Computed values

Q: What does r2SCAN meta-GGA give for a (201)-oriented surface of tetragonal ScNi3 (P-4m2, no. 115)?
A: The surface energy per unit area is 2.16 J m-2.

Task: estimate the r2SCAN meta-GGA result for a (011)-oriented surface of monoclinic Li2Cu2HgZnSnSiS8 (P2, no. 3).
Answer: surface energy per unit area 0.49 J m-2

Task: estimate the r2SCAN+rVV10 result for a (-212)-oriented surface of triclinic ZnIn10Al8SiP20 (P1, no. 1) (different surface termination).
Answer: surface energy per unit area 1.01 J m-2

Q: What does r2SCAN meta-GGA give for a (100)-oriented surface of tetragonal SrAl2ThO6 (I4/mmm, no. 139)?
A: The surface energy per unit area is 1.78 J m-2.

Q: What does r2SCAN meta-GGA give for a (201)-oriented surface of monoclinic Nb2Ni5Cu (Pm, no. 6) (spin-restricted)?
A: The surface energy per unit area is 2.38 J m-2.

Task: estimate the r2SCAN+U result for the (111) surface of La2TiVO6 (P21/c).
Answer: surface energy per unit area 1.29 J m-2

Q: What does r2SCAN+rVV10 give for a (110)-oriented surface of triclinic BC18O2F15 (P-1, no. 2)?
A: The surface energy per unit area is 0.10 J m-2.

Task: estimate the r2SCAN+rVV10 result for a (010)-oriented surface of monoclinic Ba11Bi4Te5 (Cc, no. 9).
Answer: surface energy per unit area 0.62 J m-2